When Ta4Cr3Mn (space group P4/mmm) is calculated with DFT-r2SCAN, the EFG tensor eigenvalue Vzz for Mn is -1.37 ×10²¹ V/m², the asymmetry parameter η of the Mn EFG tensor is 0.00, the absolute value of eQV_zz/h at the manganese nucleus is 11.0 MHz and the highest zero-field quadrupole resonance frequency of the Mn nuclei is 3.29 MHz. When Zr₃RhIrAuZn₃ (space group P-6) is calculated with DFT-r2SCAN, the ⟨ε2^inter⟩ (800–2500 nm) is 43.